Calculated properties

r²SCAN+rVV10 with HSE06 band edges run on film of cubic ErNiSb(100) on tetragonal CuPN2(101) (remark: 4f levels left out) finished: valence band offset of ErNiSb with respect to CuPN2 = 1.16 eV, conduction band offset of ErNiSb with respect to CuPN2 = -1.74 eV
r²SCAN+rVV10 with HSE06 band edges run on film of tetragonal AgInS2(101) on monoclinic ScTaO4(010) finished: valence band offset of AgInS2 with respect to ScTaO4 = 2.33 eV, conduction band offset of AgInS2 with respect to ScTaO4 = -2.01 eV
r²SCAN+rVV10 with HSE06 band edges run on film of cubic TaRuSb(110) on cubic InP(110) finished: valence band offset of TaRuSb with respect to InP = 1.12 eV, conduction band offset of TaRuSb with respect to InP = 0.983 eV
r²SCAN+rVV10 with HSE06 band edges run on P3121 Se(10-10) on R-3m CuCrO2(11-20) finished: valence band offset of Se with respect to CuCrO2 = 0.0601 eV, conduction band offset of Se with respect to CuCrO2 = -1.63 eV
r²SCAN+rVV10 with HSE06 band edges run on I-42d CuInS2(110) on R-3c NdAlO3(10-14) (remark: 4f levels left out) finished: valence band offset of CuInS2 with respect to NdAlO3 = 3.01 eV, conduction band offset of CuInS2 with respect to NdAlO3 = -1.48 eV
r²SCAN+rVV10 with HSE06 band edges run on film of orthorhombic LiC(112) on hexagonal CdS(11-20) finished: valence band offset of LiC with respect to CdS = -1.30 eV, conduction band offset of LiC with respect to CdS = 1.16 eV
r²SCAN+rVV10 with HSE06 band edges run on film of orthorhombic LaYO3(100) on tetragonal GeO2(100) finished: valence band offset of LaYO3 with respect to GeO2 = 0.228 eV, conduction band offset of LaYO3 with respect to GeO2 = 2.83 eV
r²SCAN+rVV10 with HSE06 band edges run on film of tetragonal SnO2(100) on rhombohedral Al2O3(01-12), coincidence cell 2 finished: valence band offset of SnO2 with respect to Al2O3 = 0.765 eV, conduction band offset of SnO2 with respect to Al2O3 = -4.58 eV